Simulation summary

At the r²SCAN level, the (100) face of magnesium sulphide in P4$_2$/mnm, no. 136 (10.2 Å thick) shows a surface formation energy of 0.48 J/m2. At the GGA-PBEsol level, a slab cut parallel to the (001) plane of MgZr (t$_{film}$ ≈ 10 Å, surface ∥ parent {100}_cubic, outermost Mg → Ag) shows an average distance from each atom to its closest neighbor of 2.979 Å, a z$_{max}$ − z$_{min}$ of the atomic positions of 6.321 Å and a distance from a substituent to the closest unsubstituted atom of the slab of 2.979 Å. According to PET-OMAD-S (machine-learned potential), a neutral Ti monovacancy (v$_{Ti}$) in TiV$_4$Mo$_3$ in P4/mmm, no. 123 (32-atom host supercell, chemical potentials taken from the elemental phases) has a formation enthalpy of 2.77 eV. According to PET-OMat-S (machine-learned potential), NbMoSi in P-62m, no. 189 has a bulk modulus B$_0$ of 209 GPa. At the HSE level, the neutral N self-interstitial (N$_{i}$) in Ti$_4$MoC$_4$N in R-3m, no. 166 (40 atoms per supercell) shows a density of electronic states g(E) within roughly 0.4 eV on either side of the Fermi level of 0.214 states/eV per atom. At the HSE level, a neutral vacancy on the aluminum sublattice (V(Al)) in Al₂Mn₂YC in P4/mmm (simulation box of 24 atoms) shows a density of electronic states g(E) within roughly 0.4 eV on either side of the Fermi level of 0.288 states/eV per atom, a degree of spin polarisation around E$_F$ of 9.37 %, a net spin magnetization integrated over the cell of 22.71 Bohr magnetons and a max. atomic spin moment m$_s$ of 3.095 Bohr magnetons. According to SevenNet-l3i5 (machine-learned potential), AcHO2 in P21 (remark: doubtful) has a softest optical mode frequency at q = 0 (negative if unstable) of 86.77 cm⁻¹. At the HSEsol level, a (11-20) film of FrLuSe2 (about 8 Å thick (on the ordered crystal's own axes)) shows a computed band-gap energy of 2.76 eV. According to HSE, substitutional Al on the Si site (Al$_{Si}$) (site 5 of 5) in Sn$_5$Ge$_2$Si$_5$ in P3m1, no. 156 (substitution level 1/15) has a substitution energy E$_{sub}$ of -0.30 eV. At the r²SCAN level, Ag substituting for Ir (8-fold site) in Hf4Ir3Cu in I4/mmm (1 in 12) shows a density of electronic states g(E) within roughly 0.4 eV on either side of the Fermi level of 0.571 states/eV per atom. Experimentally, SrTiO3 (Pm-3m) has a bulk modulus of 179 GPa. At the GGA-PBEsol level, SrTiO3 in R3m shows a bulk modulus B$_0$ of 158 GPa. At the HSE level, the (100) face of Zr$_2$Co$_2$Al in Immm, no. 71 (8.0 Å thick) shows an E$_{vac}$ − E$_F$ of 4.35 eV.